Simulation summary

| Formula | System | Method | Remark | NQCC C_Q for ¹⁷O [MHz] |
|---|---|---|---|---|
| a-InGaZnO₄ (low density, 5.53 g/cc) | O atom (bonded to 1 In, 1 Ga and 1 Zn; 1.62 Å from the defect) at interstitial H (charge -1; as a hydroxyl; nearest metals Ga at 2.3 Å, Zn at 2.6 Å, In at 2.8 Å, In at 2.8 Å and Zn at 2.9 Å) | HSE06 on r2SCAN geometries | such values missed their lab check; a learned potential made the glass; it may ionize in a larger cell; metals trap two of the electrons, and in HSE06 such forms are almost never as stable as charge +1; includes a lasting rearrangement of the glass | -2.15 |